Simulation summary

B3N2P (P3m1), neutral V_B (next to 4 N), 24-atom simulation cell, with respect to the elemental phases
functional: MACE-MPA-0 (machine-learned potential)
energy of formation: 2.64 eV

Ga2AlAs2Sb (P3m1), neutral Al_i, 24-atom simulation cell, with respect to the elemental phases
functional: DFT (LDA)
remark: doubtful
energy of formation: 2.09 eV